Computed values

Within EAM (force field), rhombohedral TiMo3 [R-3m] is found to have an arithmetic mean of the Voigt and Reuss shear moduli of 101.4 GPa, a polycrystalline Young's modulus (Hill) of 262.5 GPa, an elastic modulus C11 of 349.5 GPa, an elastic modulus C12 of 145.7 GPa, an elastic modulus C13 of 142.6 GPa and an elastic modulus C33 of 356.5 GPa. Within PET-MAD-S 1.6 (machine-learned potential), galena (PbS) [Fm-3m] is found to have an arithmetic mean of the Voigt and Reuss shear moduli of 27.56 GPa, a polycrystalline Young's modulus (Hill) of 71.10 GPa, an elastic modulus C11 of 130.4 GPa, an elastic modulus C12 of 19.32 GPa, an elastic modulus C44 of 16.53 GPa and a VRH Poisson's ratio of 0.290. In experiments on PbS (Fm-3m), the shear modulus is 32.6 GPa (galena), the Young's modulus is 70.2 GPa (300 K, ultrasonic pulse-echo), the C11 is 127 GPa (rock salt, 300 K), the C12 is 29.8 GPa (300 K), the C44 is 25 GPa (single crystal) and the Poisson's ratio is 0.28 (rock salt, ultrasonic sound velocity). Within PET-OMat-S (machine-learned potential), CoCu [P-6m2] is found to have an arithmetic mean of the Voigt and Reuss shear moduli of 65.13 GPa, a polycrystalline Young's modulus (Hill) of 173.4 GPa, an elastic modulus C11 of 289.4 GPa, an elastic modulus C12 of 158.7 GPa, an elastic modulus C13 of 88.16 GPa and an elastic modulus C33 of 294.5 GPa. trigonal InGa2N3 [P3m1] was studied in r2SCAN meta-GGA, where its arithmetic mean of the Voigt and Reuss shear moduli equals 82.33 GPa, its polycrystalline Young's modulus (Hill) equals 212.5 GPa, its elastic modulus C11 equals 296.8 GPa, its elastic modulus C12 equals 107.0 GPa and its elastic modulus C13 equals 89.85 GPa. trigonal AlInGa2O6 [P-3m1] was studied in SevenNet-l3i5 (machine-learned potential), where its arithmetic mean of the Voigt and Reuss shear moduli equals 66.79 GPa, its polycrystalline Young's modulus (Hill) equals 178.9 GPa, its elastic modulus C11 equals 270.8 GPa, its elastic modulus C12 equals 185.1 GPa, its elastic modulus C13 equals 117.0 GPa and its elastic modulus C33 equals 289.8 GPa. NiAg [R-3m] was studied in SevenNet-l3i5 (machine-learned potential), where its arithmetic mean of the Voigt and Reuss shear moduli equals 43.79 GPa, its polycrystalline Young's modulus (Hill) equals 118.3 GPa, its elastic modulus C11 equals 222.7 GPa, its elastic modulus C12 equals 117.5 GPa, its elastic modulus C13 equals 80.83 GPa and its elastic modulus C33 equals 199.6 GPa. Within GGA-PBEsol, cubic ZnTeO4 [F-43m] is found to have an arithmetic mean of the Voigt and Reuss shear moduli of 7.14 GPa, a polycrystalline Young's modulus (Hill) of 20.66 GPa, an elastic modulus C11 of 68.70 GPa, an elastic modulus C12 of 62.02 GPa, an elastic modulus C44 of 11.80 GPa and a VRH Poisson's ratio of 0.446. rhombohedral Nb3Mo3Co7 [R3m] was studied in MACE-MPA-0 (machine-learned potential), where its arithmetic mean of the Voigt and Reuss shear moduli equals 80.54 GPa, its polycrystalline Young's modulus (Hill) equals 214.5 GPa, its elastic modulus C11 equals 319.5 GPa, its elastic modulus C12 equals 156.5 GPa, its elastic modulus C13 equals 149.8 GPa and its elastic modulus C33 equals 363.1 GPa. Within EAM (force field), orthorhombic Cu2AuAg [Pmm2] is found to have an arithmetic mean of the Voigt and Reuss shear moduli of 33.11 GPa, a polycrystalline Young's modulus (Hill) of 91.71 GPa, a VRH Poisson's ratio of 0.385, a polycrystalline longitudinal elastic wave velocity vl of 3.812 km/s, a transverse acoustic velocity vT in polycrystalline form of 1.649 km/s and a Debye temperature ΘD from the average sound velocity of 226.3 K. Within PET-OMAD-S (machine-learned potential), TiRu [Pm-3m] (on the lattice of ZrRu) is found to have an arithmetic mean of the Voigt and Reuss shear moduli of 64.87 GPa, a polycrystalline Young's modulus (Hill) of 161.6 GPa, an elastic modulus C11 of 248.4 GPa, an elastic modulus C12 of 34.43 GPa, an elastic modulus C44 of 45.85 GPa and a VRH Poisson's ratio of 0.245. Within MACE-MPA-0+D3(BJ) (machine-learned potential), Rb2Ag2SiGeO6 [C2] is found to have an arithmetic mean of the Voigt and Reuss shear moduli of 18.48 GPa and a polycrystalline Young's modulus (Hill) of 46.02 GPa. Within PET-OMat-S (machine-learned potential), WP [P-6m2] is found to have an arithmetic mean of the Voigt and Reuss shear moduli of 145.5 GPa, a polycrystalline Young's modulus (Hill) of 361.0 GPa, an elastic modulus C11 of 363.4 GPa, an elastic modulus C12 of 123.6 GPa, an elastic modulus C13 of 154.7 GPa and an elastic modulus C33 of 543.8 GPa. Within DFT-LDA, AlNO4 [I-4] is found to have an arithmetic mean of the Voigt and Reuss shear moduli of 26.57 GPa, a polycrystalline Young's modulus (Hill) of 68.94 GPa, an elastic modulus C11 of 103.2 GPa, an elastic modulus C12 of 18.94 GPa and an elastic modulus C13 of 49.20 GPa. Within GGA-PBE, TaNbBi2 [Imm2] (remark: doubtful) is found to have an arithmetic mean of the Voigt and Reuss shear moduli of 42.44 GPa, a polycrystalline Young's modulus (Hill) of 113.0 GPa, a VRH Poisson's ratio of 0.332, a polycrystalline longitudinal elastic wave velocity vl of 3.690 km/s, a transverse acoustic velocity vT in polycrystalline form of 1.852 km/s and a Debye temperature ΘD from the average sound velocity of 216.8 K. B1 InN was studied in DFT-LDA, where its arithmetic mean of the Voigt and Reuss shear moduli equals 111.0 GPa, its polycrystalline Young's modulus (Hill) equals 279.8 GPa, its elastic modulus C11 equals 310.2 GPa, its elastic modulus C12 equals 136.2 GPa and its elastic modulus C44 equals 130.7 GPa. Within MACE-MPA-0 (machine-learned potential), trigonal AgScOS [P3m1] is found to have an arithmetic mean of the Voigt and Reuss shear moduli of 15.56 GPa, a polycrystalline Young's modulus (Hill) of 43.50 GPa, an elastic modulus C11 of 103.4 GPa, an elastic modulus C12 of 69.19 GPa, an elastic modulus C13 of 52.05 GPa and an elastic modulus C33 of 93.19 GPa.